crystal, symmetry, system, theory, remark, result
4H-SiC, P63mc, "P on Si's site next to a vacancy of Si, on the hexagonal site of Si and the quasi-cubic site of Si, net spin 3 μB at charge 0 and 2 μB at charge -1, in a metastable form at charge -1", HSE06 hybrid DFT, the spin is unsure, E(0/1-) - E_VBM 1.82 eV; E_CBM - E(0/1-) 1.32 eV
additional H atom in a-Ta50Si20N30, -, "not ZPE-corrected, lowest-energy site of one cell, surrounding Ta atoms at 1.88, 1.91 and 1.95 Å", r2SCAN meta-GGA, not checked against measurements; a learned potential made the glass, energy of solution per solute atom at the most favorable site with respect to gas-phase H2 -0.26 eV
surface reaction SiH3N(CH3)2* → SiH2N(CH3)2* + H* on the (110) face of CsCl-type RuSi with mixed Ru–Si termination and 2.1 preadsorbed C(CH2)3 per nm², -, "0.97 nm² cell, tmm: trimethylenemethane", harmonic transition-state theory on optB88-vdW//rev-vdW-DF2, "the same calculation in rev-vdW-DF2 missed its lab check on clean surfaces' barriers; an adsorbed state may be short-lived; it may split as it lands; may be too fast, as any rise to the separated fragments isn't counted", log10 k_f(200 °C) in s⁻¹ 10.5; log10 k_f(300 °C) in s⁻¹ 11.1; log10 k_f(400 °C) in s⁻¹ 11.4
amorphous oxide of Ga and Zn in the atomic ratio 2:1, -, "H atom (neighbours Zn at 1.64 Å (which has 3 O), Ga at 1.69 Å (4 O); nearest O at 2.31 and 2.52 Å) at an O vacancy holding one H (charge +1; as H on metal; the missing O was bonded to 2 Ga and 1 Zn; nearest metals Ga at 1.6 Å, Zn at 1.9 Å, Ga at 2.1 Å, Zn at 3.4 Å and Zn at 3.7 Å)", r2SCAN meta-GGA, "such values missed their lab check, which had only other elements; a learned potential made the glass", ²H C_Q 0.065 MHz; electric-field-gradient (EFG) asymmetry η 0.55
the reaction SiH3N(C(CH3)(NCH(CH3)2))(CH(CH3)2)* → SiH2N(C(CH3)(NCH(CH3)2))(CH(CH3)2)* + H* on Co/Si-terminated CoSi(100), -, -, harmonic transition-state theory on RPBE//rev-vdW-DF2, "a lower, chelated state may have been missed; it probably has a faster way to split", log10 k_f(200 °C) in s⁻¹ 11.0; log10 k_f(300 °C) in s⁻¹ 11.5; log10 k_f(400 °C) in s⁻¹ 11.8
cleavage of the Sn–O bond by HF in water for the Sn(OH)3-OSn(OH)3 cluster model of SnO2, -, "6 additional explicit waters, etchant concentration 1 mol/L, via initial coordination of the entering group to the metal", PBE0-D3(BJ)/SMD//B3LYP-D4, "this method missed its lab check; the change with temperature is unreliable; the vibrations don't confirm a saddle; the metal has fewer neighbors than in many solids, so may react far more easily than its film; the metal may hold too few waters; ωB97M-V's barriers on metals are below measured ones; forms with a further bridge, which can be much lower, were left out", "log10 k (Eyring, per bond, k in s⁻¹, 80 °C, 1 M etchant) 5.6"
Al2O3 on GaN(0001), -, added F atom (bonded to 2 Ga at 1.94 to 2.04 Å with an angle of 123°; 1.8 Å into the GaN from the interface at the Ga face (0001) of GaN) at an N vacancy with added 2 F (charge +1; 1.1 Å into the GaN from the interface at the Ga face (0001) of GaN) in a stack, r²SCAN ΔSCF on HSE06 geometries, atoms' shifts narrowly missed their lab check; one small model of the interface; the glass has partly ordered; includes a wider rearrangement of the stack, F 1s BE referenced to the GaN VBM (calibrated to a single experimental peak) 684.65 eV
amorphous oxide of Ga and Zn in the atomic ratio 1:2, -, "O atom (neighbours Zn at 1.95 Å (which has 3 O), Zn at 1.99 Å (4 O), Ga at 2.06 Å (5 O), Zn at 2.11 Å (5 O); 2.63 Å from the defect) at an O vacancy (charge +2; the missing O was bonded to 4 Zn; nearest metals Zn at 2.2 Å, Zn at 2.6 Å, Zn at 2.8 Å, Ga at 3.1 Å and Zn at 3.3 Å)", r²SCAN ΔSCF, "not checked against measurements; a learned potential made the glass; includes a lasting rearrangement of the glass; without the cell's charged background, about 0.2 eV higher per unit of positive charge", O 1s BE shift vs. mean O BE of the defect-free film 0.06 eV